First-principles data

Crystal  Symmetry  Theory  Remark  net magnetic moment μ [μB/atom]
monoclinic LiSrNd3TiO8  Cm  r2SCAN  4f moments left out  0.00